First-principles data

| Crystal | System | Functional | Remark | Result |
|---|---|---|---|---|
| amorphous phase of In-Ga-Zn-O with 2:1:3 cation stoichiometry | O atom (bonded to 2 In and 2 Zn; 3.31 Å from the defect) at an O vacancy holding one H (charge +1; as H on metal; the missing O was bonded to 2 In and 2 Zn; nearest metals Zn at 2.0 Å, In at 2.1 Å, In at 2.4 Å, Zn at 2.5 Å and Zn at 3.5 Å) | LAK on r2SCAN geometries | such values missed their lab check; a learned potential made the glass | NQCC C_Q for ¹⁷O 3.09 MHz |
| amorphous Ga-Zn oxide (Ga:Zn = 1:1) | O atom (bonded to 1 Ga and 3 Zn; 3.59 Å from the defect) at an O vacancy (charge +2; the missing O was bonded to 2 Ga and 1 Zn; nearest metals Zn at 1.6 Å, Ga at 2.2 Å, Ga at 2.6 Å, Zn at 3.2 Å and Ga at 3.3 Å) | HSE06 on r2SCAN geometries | such values missed their lab check; a learned potential made the glass; includes a lasting rearrangement of the glass; the sign means little, as η is near 1 | NQCC C_Q for ¹⁷O -2.08 MHz |
| amorphous In-Zn mixed oxide with a molar In-to-Zn ratio of 5:1 | O atom (bonded to 4 In at 2.03 to 2.28 Å), pristine structure from quench run 5 | r2SCAN with semicore states | such values missed their lab check; a learned potential made the glass | NQCC C_Q for ¹⁷O -3.40 MHz |
| amorphous In-Ga mixed oxide with a molar In-to-Ga ratio of 1:2 | O atom (of a hydroxyl; neighbours Ga at 1.97 Å (which has 4 O), Ga at 1.98 Å (5 O), In at 2.42 Å (6 O); H at 0.998 Å; 1.0 Å from the defect) at interstitial H (charge -1; as a hydroxyl; nearest metals Ga at 2.3 Å, Ga at 2.5 Å, Ga at 2.5 Å, Ga at 2.6 Å and In at 3.0 Å) | HSE06 on r2SCAN geometries | such values missed their lab check; a learned potential made the glass; metals trap two of the electrons, and in HSE06 such forms are almost never as stable as charge +1; includes a lasting rearrangement of the glass | NQCC C_Q for ¹⁷O -4.02 MHz; quadrupolar asymmetry 0.89 |
| amorphous In-Ga-Zn oxide (In:Ga:Zn = 2:1:1) | O atom (of a hydroxyl; neighbours Ga at 1.88 Å (which has 4 O), Ga at 1.92 Å (5 O); H at 0.981 Å; 0.98 Å from the defect) at interstitial H (charge +1; as a hydroxyl; nearest metals Ga at 2.4 Å, Ga at 2.6 Å, Ga at 2.8 Å, In at 3.1 Å and Zn at 3.1 Å) | r²SCAN | such values missed their lab check; a learned potential made the glass; the sign means little, as η is near 1 | NQCC C_Q for ¹⁷O 7.36 MHz; quadrupolar asymmetry 0.84 |
| amorphous phase of In-Ga-Zn-O with 3:2:1 cation stoichiometry | O atom (bonded to 1 In, 1 Ga and 1 Zn at 1.84 to 2.07 Å), pristine structure from quench run 6 | LAK on r2SCAN geometries | such values missed their lab check; a learned potential made the glass | NQCC C_Q for ¹⁷O 3.55 MHz |
| amorphous Ga-Zn mixed oxide with a molar Ga-to-Zn ratio of 2:1 | O atom (neighbours Ga at 1.86 Å (which has 4 O), Ga at 1.89 Å (4 O), Ga at 2.00 Å (4 O); 2.58 Å from the defect) at an O vacancy holding one H (charge +1; as H on metal; the missing O was bonded to 2 Ga and 1 Zn; nearest metals Ga at 1.7 Å, Zn at 1.8 Å, Ga at 3.0 Å, Zn at 3.3 Å and Ga at 3.5 Å) | HSE06 on r2SCAN geometries | such values missed their lab check; a learned potential made the glass | NQCC C_Q for ¹⁷O 5.50 MHz; quadrupolar asymmetry 0.12 |
| amorphous In-Zn mixed oxide with a molar In-to-Zn ratio of 1:2 | O atom (bonded to 2 In and 2 Zn; 2.68 Å from the defect) at an O vacancy holding one H (charge +1; as H on metal; the missing O was bonded to 2 In and 2 Zn; nearest metals Zn at 1.9 Å, In at 2.3 Å, Zn at 2.6 Å, In at 2.7 Å and Zn at 3.1 Å) | r²SCAN | such values missed their lab check; a learned potential made the glass | NQCC C_Q for ¹⁷O -1.61 MHz; quadrupolar asymmetry 0.29 |